DFT results

DFT (r2SCAN) run on Y6P3Se2S (C2/m) finished: C11 = 194 GPa, C12 = 30.4 GPa, C13 = 35.1 GPa, C22 = 164 GPa, C23 = 71.5 GPa, C33 = 155 GPa
r2SCAN+rVV10 run on C30H30N2O16Y2 (No. 2) finished: C45 = -8.1 GPa, C46 = 6.8 GPa, C56 = -0.2 GPa
r2SCAN+U+rVV10 run on Mn4SiO7TeBr2 (No. 11) finished: C11 = 161 GPa, C12 = 69.3 GPa, C13 = 48.7 GPa, C22 = 111 GPa, C23 = 51.6 GPa, C33 = 62.2 GPa
DFT (r2SCAN) run on Sn7Cu2Ca6 (No. 12) finished: C46 = -6.1 GPa